{"compound": "Li2CdSiS4", "space_group": "Pmn21", "method": "r2SCAN shifted to the HSE06 gap", "direct absorption edge (α = 1 μm⁻¹) [eV]": 4.17, "computed E_onset − E_g [eV]": 0.31, "direct absorption edge (α = 10 μm⁻¹) [eV]": 4.73, "α at 589 nm (direct transitions only) [per μm]": 0.00, "ideal PCE at 0.5 μm absorber thickness (direct transitions only) [%]": 0.0}
{"compound": "C16H13ClINO", "space_group": "P-1", "method": "r2SCAN+rVV10 shifted to the HSE06 gap", "direct absorption edge (α = 1 μm⁻¹) [eV]": 3.75, "computed E_onset − E_g [eV]": 0.07, "direct absorption edge (α = 10 μm⁻¹) [eV]": 3.82, "α at 589 nm (direct transitions only) [per μm]": 0.00, "ideal PCE at 0.5 μm absorber thickness (direct transitions only) [%]": 0.4}
{"compound": "ScSbO3", "space_group": "C2/c", "method": "r2SCAN shifted to the HSE06 gap", "direct absorption edge (α = 1 μm⁻¹) [eV]": 4.34, "computed E_onset − E_g [eV]": 0.22, "direct absorption edge (α = 10 μm⁻¹) [eV]": 4.58, "α at 589 nm (direct transitions only) [per μm]": 0.00, "ideal PCE at 0.5 μm absorber thickness (direct transitions only) [%]": 0.0}
{"compound": "TaP4S6Cl5", "space_group": "P-1", "method": "r2SCAN+rVV10 shifted to the HSE06 gap", "direct absorption edge (α = 1 μm⁻¹) [eV]": 3.03, "computed E_onset − E_g [eV]": 0.05, "direct absorption edge (α = 10 μm⁻¹) [eV]": 3.14, "α at 589 nm (direct transitions only) [per μm]": 0.00, "ideal PCE at 0.5 μm absorber thickness (direct transitions only) [%]": 4.2}
{"compound": "Pb2HIO6", "space_group": "P1", "method": "r2SCAN shifted to the HSE06 gap", "direct absorption edge (α = 1 μm⁻¹) [eV]": 4.41, "computed E_onset − E_g [eV]": 0.34, "direct absorption edge (α = 10 μm⁻¹) [eV]": 4.75, "α at 589 nm (direct transitions only) [per μm]": 0.00, "ideal PCE at 0.5 μm absorber thickness (direct transitions only) [%]": 0.0}
{"compound": "Mn3CrP4O16", "space_group": "Pm", "method": "r2SCAN+U shifted to the HSE06 gap", "direct absorption edge (α = 1 μm⁻¹) [eV]": 3.02, "computed E_onset − E_g [eV]": 0.22, "direct absorption edge (α = 10 μm⁻¹) [eV]": 4.01, "α at 589 nm (direct transitions only) [per μm]": 0.00, "ideal PCE at 0.5 μm absorber thickness (direct transitions only) [%]": 5.3}
{"compound": "C12H8Br2CoN4", "space_group": "P-1", "method": "r2SCAN+rVV10 shifted to the HSE06 gap", "direct absorption edge (α = 1 μm⁻¹) [eV]": 3.38, "computed E_onset − E_g [eV]": 0.56, "direct absorption edge (α = 10 μm⁻¹) [eV]": 4.76, "α at 589 nm (direct transitions only) [per μm]": 0.00, "ideal PCE at 0.5 μm absorber thickness (direct transitions only) [%]": 1.3}
{"compound": "YPbNaCl6", "space_group": "P-31c", "method": "r2SCAN shifted to the HSE06 gap + spin-orbit coupling", "direct absorption edge (α = 1 μm⁻¹) [eV]": 4.28, "computed E_onset − E_g [eV]": 0.08, "direct absorption edge (α = 10 μm⁻¹) [eV]": 4.52, "α at 589 nm (direct transitions only) [per μm]": 0.00, "ideal PCE at 0.5 μm absorber thickness (direct transitions only) [%]": 0.0}